First-principles data

alpha-As2Te3 [#12], silicon atom occupying a tellurium lattice site, Wyckoff letter i, multiplicity 4, bonded to 3 As, mean bond length 2.82 Å by r2SCAN+rVV10 with HSE06 band edges (remark: a further charge may be stable; a lower state may be missing; this method missed its lab check) → highest thermodynamically stable charge state 0.00 e, lowest stable defect charge state -2 e
Hf(OiPr)4 adsorbed on β-Si3N4(0001) with 6.0 F and 6.0 NH per nm², coverage 0.67 per nm², intact by r2SCAN+rVV10 → shortest Hf-F bond length between adsorbate and surface 2.36 Å, min. d(H···O), H-bond with surface N-H as the donor 2.15 Å, largest Δr(Hf–O) upon adsorption 0.046 Å, largest Δr(C–O) upon adsorption 0.016 Å
gas-phase reaction IrI⁻ → Ir⁻ + I by ωB97M-V//ωB97X-D3(BJ) (remark: not checked against measurements; a ground state's spin is unsure) → energy of dissociation at 0 K 3.05 eV
the aqueous cleavage of the Si-Ge bond of SiH2(GeH3)-GeH3 (a cluster model of SiGe) by water, 3 further explicit waters, in pure water, an alternative to the lowest path found, direct path with no adduct by DLPNO-CCSD(T)/CBS//B3LYP-D4 plus ωB97M-V/SMD solvation (remark: this method missed its lab check; rough, as a constrained structure stands in for a saddle; ωB97M-V's barriers for Ge and SiGe are far above those from measured etch rates) → ΔG‡ at 25 °C (maximum rise in G from the reactants or any prior minimum) 134.6 kJ/mol
C54 TiSi2 [Fddd], Ta on Ti's site by RPBE (remark: not checked against measurements) → lowest eigenvalue of the elastic dipole tensor (positive for lattice expansion) 0.6 eV, middle principal value of the elastic dipole tensor P_ij (positive = expands the crystal) 0.8 eV, largest principal value of the elastic dipole tensor (positive for lattice expansion) 1.3 eV
bare, unpassivated (-111) surface of the monoclinic polymorph of ZrO2, C atom (bonded to 3 H and Si; one of 3 alike) of intact adsorbed SiMe3(NMe2), coverage 0.75 × 10¹⁴ cm⁻² by r2SCAN ΔSCF on r2SCAN+rVV10 geometries (remark: not checked against measurements) → C 1s binding energy shift vs. C bound to 3 H and Si in gas-phase DMATMS 0.21 eV, C 1s XPS binding energy shift due to initial-state effects, relative to C attached to 3 H and Si in N-(trimethylsilyl)dimethylamine (TMSDMA) vapor 1.08 eV, final-state component of the C 1s CLS vs C bonded to 3 H and Si in Me3SiNMe2(g) -0.87 eV
amorphous In-Ga-Zn-O (In:Ga:Zn = 1:3:2), Ga atom (bonded to 4 O; 3.13 Å from the defect) at interstitial H (charge -1; as a hydroxyl; nearest metals Ga at 2.4 Å, Zn at 2.6 Å, In at 3.0 Å, Ga at 3.1 Å and Zn at 3.3 Å) by LAK on r2SCAN geometries (remark: such values missed their lab check; a learned potential made the glass; metals trap two of the electrons, and in HSE06 such forms are almost never as stable as charge +1; includes a lasting rearrangement of the glass) → C_Q(⁷¹Ga) 9.7 MHz
neutral Zr atom interacting with a neutral Xe atom in vacuum, spin-polarized (unrestricted), lowest state found by scalar-relativistic r2SCAN → S² expectation value at an internuclear distance of 1.4 Å 6.02, S² expectation value at an internuclear distance of 1.5 Å 1.01, S² expectation value at an internuclear distance of 1.6 Å 1.01, S² expectation value at an internuclear distance of 1.8 Å 2.44, S² expectation value at an internuclear distance of 2 Å 2.44, S² expectation value at an internuclear distance of 2.2 Å 6.01
SiMe3Cl adsorbed on fluorinated β-Ga2O3(010), with 2.9 terminal F and 8.7 bridging F per nm², coverage 0.73 per nm², reacted: split into SiC3H9 (on F) and Cl (on Ga), 1 Si-Cl bond opened by r2SCAN+rVV10 (remark: not checked against measurements; the surface is metastable, as it has a lower form; other products may be lower) → reaction energy for chemisorption from the gas, with reaction at the surface (negative = exothermic) -1.94 eV
LuPdIn [P-62m] by PBEsol + Boltzmann transport (remark: the same calculation in r2SCAN missed its lab check) → a-axis phonon-limited resistivity at 295 K 57.4 uOhm cm, electron-phonon resistivity at 295 K along [001] 24.2 uOhm cm, direction-averaged phonon-limited resistivity at 295 K 39.4 uOhm cm
SiH3(NMe2) adsorbed on fluorinated monoclinic HfO2(-111), with 18.3 F per nm², molecular adsorbate, areal density 0.76 nm⁻² by RPA@PBEsol//r2SCAN+rVV10 (remark: not checked against measurements; the surface is metastable, as it has a lower form; a bond of the surface opens) → adsorption energy (negative if bound) -0.87 eV
prereaction adduct in the vapor-phase silylation TaBr5 + Si2H6 → Ta(SiH3)Br4 + SiH3Br, total electron spin 0 by r2SCAN-D4//ωB97X-D3(BJ) (remark: not checked against measurements) → 298 K enthalpy referenced to the isolated reactants -12.7 kJ/mol